DFT results

(2×1)-reconstructed Si(100) surface with one Si–OH and one Si–H per dimer, all Si–OH on the same side of the row, surface Si atom (bonded to H, O and 2 Si; 1.4 Å below the adsorbate-free surface's top heavy atom; one of 2 alike) beside reacted GeCl4 (split into Cl3Ge (on Si) and Cl (on Si)), coverage 0.85 per nm² by r²SCAN ΔSCF on r²SCAN+rVV10 geometries (remark: its lab check passed, but had no case like this; the surface is metastable, as it has a lower form; includes a rearrangement of the slab; other products may be lower) → Si 2p3/2 binding energy (referenced to the vacuum level of the adsorbate-free surface, calibrated to one measured line) 104.74 eV, Si 2p3/2 binding energy shift relative to the substrate peak 1.17 eV, Si 2p3/2 initial-state shift vs. the substrate line 0.50 eV, screening component of the substrate-referenced silicon 2p3/2 binding-energy shift 0.67 eV
bare Si0.5Ge0.5(100) in the p(2×2) buckled-dimer reconstruction, surface Si atom (bonded to Si and 2 Ge, and to Cl of the adsorbate; 0.4 Å below the adsorbate-free surface's top heavy atom; one of 2 alike) beside reacted Cl2 (split into 2 × Cl (on Si)), coverage 0.82 per nm² by PBEsol ΔSCF on r²SCAN+rVV10 geometries (remark: one random arrangement of the alloy; other products may be lower) → Si 2p3/2 binding energy (referenced to the vacuum level of the adsorbate-free surface, calibrated to one measured line) 104.79 eV, Si 2p3/2 binding energy shift relative to the substrate peak 0.50 eV
bare (0001)-oriented β-Si3N4 surface, surface Si atom (bonded to 3 N and H; 0.4 Å below the adsorbate-free surface's top heavy atom; one of 2 alike) beside reacted B2H6 (split into B2H5 (on N and Si) and H (on Si)), coverage 0.67 per nm² by PBEsol ΔSCF on r²SCAN+rVV10 geometries (remark: its lab check passed, but had no case like this; the surface is metastable, as it has a lower form; other products may be lower) → Si 2p3/2 binding energy (referenced to the vacuum level of the adsorbate-free surface, calibrated to one measured line) 107.04 eV, Si 2p3/2 binding energy shift relative to the substrate peak 0.31 eV